Computed values

Formula, Symmetry, Method, Vzz(V) [×10²¹ V/m²], Asymmetry parameter of the electric field gradient at V, Absolute value of the nuclear quadrupole coupling constant of vanadium [MHz], Highest ν_NQR(V) [MHz], Vzz(As) [×10²¹ V/m²], Asymmetry parameter of the electric field gradient at As
Ag6V2O5(AsO4)2, "C2/c, #15", r2SCAN, 8.78, 0.37, 11.0, 2.33, 2.25, 0.71